First-principles data

LaYFe2Si2 in #99; r2SCAN; lanthanum 5d occupation number per atom 2.4; occupied La 5d band center relative to the Fermi level -2.18 eV; lanthanum 4f occupation number per atom 0.2; occupied La 4f band center relative to the Fermi level -1.70 eV; yttrium 4d occupation number per atom 2.1; occupied Y 4d band center relative to the Fermi level -2.28 eV
RuAs in Pnma; r2SCAN; ruthenium 4d occupation number per atom 7.4; occupied Ru 4d band center relative to the Fermi level -2.63 eV; arsenic 4s occupation number per atom 1.5; occupied As 4s band center relative to the Fermi level -12.13 eV; arsenic 4p occupation number per atom 3.3; occupied As 4p band center relative to the Fermi level -4.67 eV
C24H20CdN10O6 in #2; r2SCAN+rVV10; nitrogen 2p occupation number per atom 3.0; occupied N 2p band centre relative to the VBM -4.60 eV; hydrogen 1s occupation number per atom 0.6; occupied H 1s band centre relative to the VBM -6.63 eV
La7BiSb2N2 in I4/mmm; r2SCAN+rVV10; lanthanum 5d occupation number per atom 2.0; occupied La 5d band center relative to the Fermi level -2.24 eV; lanthanum 4f occupation number per atom 0.2; occupied La 4f band center relative to the Fermi level -2.03 eV; bismuth 6s occupation number per atom 1.5; occupied Bi 6s band center relative to the Fermi level -11.27 eV
VZn13 in #12; r2SCAN; vanadium 3d occupation number per atom 4.6; occupied V 3d band center relative to the Fermi level -1.33 eV; zinc 3d occupation number per atom 10; occupied Zn 3d band center relative to the Fermi level -7.65 eV
Mg3Pt2Sn2 in P63/mmc; r2SCAN; platinum 5d occupation number per atom 9.2; occupied Pt 5d band center relative to the Fermi level -3.78 eV; tin 5s occupation number per atom 1.6; occupied Sn 5s band center relative to the Fermi level -7.52 eV; tin 5p occupation number per atom 3.0; occupied Sn 5p band center relative to the Fermi level -3.22 eV
Ca2RhCu3Ga4 in #115; r2SCAN; gallium 4p occupation number per atom 2.6; occupied Ga 4p band center relative to the Fermi level -2.78 eV
LaCoP in P63/mmc; r2SCAN; lanthanum 5d occupation number per atom 2.2; lanthanum 4f occupation number per atom 0.2; occupied La 4f band center relative to the Fermi level -1.80 eV; cobalt 3d occupation number per atom 7.9; occupied Co 3d band center relative to the Fermi level -1.70 eV; phosphorus 3p occupation number per atom 3.8
CaAu2Ga2 in #129; r2SCAN; gold 5d occupation number per atom 9.6; occupied Au 5d band center relative to the Fermi level -5.22 eV; gallium 4s occupation number per atom 1.4; occupied Ga 4s band center relative to the Fermi level -6.53 eV; gallium 4p occupation number per atom 2.6; occupied Ga 4p band center relative to the Fermi level -3.22 eV
NiSbTe in #14; r2SCAN; tellurium 5s occupation number per atom 1.9; occupied Te 5s band center relative to the Fermi level -12.05 eV; tellurium 5p occupation number per atom 4.2; occupied Te 5p band center relative to the Fermi level -3.88 eV
Sr4NiTaO8 in #65; r2SCAN+U; nickel 3d occupation number per atom 8.0; occupied Ni 3d band centre relative to the VBM -3.57 eV; tantalum 5d occupation number per atom 2.4; occupied Ta 5d band centre relative to the VBM -4.40 eV; oxygen 2p occupation number per atom 5.2; occupied O 2p band centre relative to the VBM -2.62 eV
KCaNiCl6 in #5; r2SCAN+U+rVV10; potassium 3p occupation number per atom 6.0; occupied K 3p band centre relative to the VBM -11.26 eV; nickel 3d occupation number per atom 8.2; occupied Ni 3d band centre relative to the VBM -3.24 eV; chlorine 3p occupation number per atom 5.6; occupied Cl 3p band centre relative to the VBM -1.37 eV
Ba2Pd2SbAs in P-6m2; r2SCAN+rVV10; antimony 5p occupation number per atom 4.1; occupied Sb 5p band center relative to the Fermi level -2.11 eV; arsenic 4s occupation number per atom 1.7; occupied As 4s band center relative to the Fermi level -10.14 eV; arsenic 4p occupation number per atom 4.3; occupied As 4p band center relative to the Fermi level -2.07 eV
Hf2NiAg3 in #99; r2SCAN; hafnium 5d occupation number per atom 3.2; occupied Hf 5d band center relative to the Fermi level -2.55 eV; nickel 3d occupation number per atom 8.9; occupied Ni 3d band center relative to the Fermi level -1.93 eV; silver 4d occupation number per atom 9.7; occupied Ag 4d band center relative to the Fermi level -5.70 eV
ordered Na0.5Li0.5GaCl4 in #119; r2SCAN+rVV10; gallium 4s occupation number per atom 0.8; occupied Ga 4s band centre relative to the VBM -7.63 eV; gallium 4p occupation number per atom 1.5; chlorine 3p occupation number per atom 5.5; occupied Cl 3p band centre relative to the VBM -1.21 eV
Mg5Rh2AgIn2 in #127; r2SCAN; indium 5p occupation number per atom 2.9; occupied In 5p band center relative to the Fermi level -2.83 eV
Rb3K3PbBr8 in #166; r2SCAN+rVV10; rubidium 4p occupation number per atom 6.0; occupied Rb 4p band centre relative to the VBM -9.41 eV; potassium 3p occupation number per atom 6.0; occupied K 3p band centre relative to the VBM -12.08 eV; lead 6s occupation number per atom 2.0; occupied Pb 6s band centre relative to the VBM -6.11 eV
Mg7Zn2 in P-3m1; r2SCAN; zinc 3d occupation number per atom 10; occupied Zn 3d band center relative to the Fermi level -7.58 eV
Sr2MgPt in #160; r2SCAN+rVV10; platinum 5d occupation number per atom 9.6; occupied Pt 5d band center relative to the Fermi level -3.11 eV
C4H14N2O10Te2V2 in #2; r2SCAN+U+rVV10; nitrogen 2p occupation number per atom 3.9; occupied N 2p band centre relative to the VBM -7.06 eV; hydrogen 1s occupation number per atom 0.6; occupied H 1s band centre relative to the VBM -5.44 eV; vanadium 3d occupation number per atom 2.9; occupied V 3d band centre relative to the VBM -3.13 eV
monoclinic NaSbS2 in #15; r2SCAN; antimony 5s occupation number per atom 1.8; occupied Sb 5s band centre relative to the VBM -8.58 eV; antimony 5p occupation number per atom 2.4; sulfur 3p occupation number per atom 4.8; occupied S 3p band centre relative to the VBM -2.68 eV
V12Al3As in #47; r2SCAN; arsenic 4p occupation number per atom 3.8; occupied As 4p band center relative to the Fermi level -4.74 eV
AgPd2Se3 in #164; r2SCAN; silver 4d occupation number per atom 9.9; occupied Ag 4d band center relative to the Fermi level -3.47 eV; palladium 4d occupation number per atom 8.9; occupied Pd 4d band center relative to the Fermi level -2.90 eV; selenium 4p occupation number per atom 4.4; occupied Se 4p band center relative to the Fermi level -2.89 eV
Sr2PdAu4Ga3 in #115; r2SCAN; palladium 4d occupation number per atom 9.5; occupied Pd 4d band center relative to the Fermi level -2.29 eV; gold 5d occupation number per atom 9.6; occupied Au 5d band center relative to the Fermi level -4.96 eV; gallium 4s occupation number per atom 1.5; occupied Ga 4s band center relative to the Fermi level -6.35 eV
Rh4AuIn5 in #123; r2SCAN; indium 5p occupation number per atom 2.0; occupied In 5p band center relative to the Fermi level -4.31 eV
Cs2InAcBr6 in P21/c; r2SCAN+rVV10; cesium 5p occupation number per atom 6.0; occupied Cs 5p band centre relative to the VBM -7.70 eV; indium 5s occupation number per atom 1.9; occupied In 5s band centre relative to the VBM -2.24 eV; indium 5p occupation number per atom 0.9; actinium 6d occupation number per atom 1.7
HfAu9 in #12; r2SCAN; hafnium 5d occupation number per atom 3.1; occupied Hf 5d band center relative to the Fermi level -3.54 eV; gold 5d occupation number per atom 9.7; occupied Au 5d band center relative to the Fermi level -4.61 eV
TiRuPtCu in #47; r2SCAN; copper 3d occupation number per atom 9.6; occupied Cu 3d band center relative to the Fermi level -2.99 eV
TbMoO4Br in P-1; r2SCAN; terbium 5d occupation number per atom 1.2; occupied Tb 5d band centre relative to the VBM -3.94 eV; molybdenum 4d occupation number per atom 3.4; occupied Mo 4d band centre relative to the VBM -5.49 eV; oxygen 2p occupation number per atom 4.7; occupied O 2p band centre relative to the VBM -3.82 eV
Hf3Zn2Al3 in #63; r2SCAN; hafnium 5d occupation number per atom 3.3; occupied Hf 5d band center relative to the Fermi level -1.80 eV; zinc 3d occupation number per atom 9.9; occupied Zn 3d band center relative to the Fermi level -7.66 eV; aluminum 3p occupation number per atom 2.7; occupied Al 3p band center relative to the Fermi level -2.92 eV
Pd5In in #12; r2SCAN; palladium 4d occupation number per atom 9.3; occupied Pd 4d band center relative to the Fermi level -2.45 eV; indium 5s occupation number per atom 1.1; occupied In 5s band center relative to the Fermi level -6.40 eV; indium 5p occupation number per atom 1.9; occupied In 5p band center relative to the Fermi level -3.62 eV
Ta2NiIr in #123; r2SCAN; tantalum 5d occupation number per atom 4.0; occupied Ta 5d band center relative to the Fermi level -2.77 eV; nickel 3d occupation number per atom 8.8; occupied Ni 3d band center relative to the Fermi level -2.16 eV; iridium 5d occupation number per atom 7.9; occupied Ir 5d band center relative to the Fermi level -3.64 eV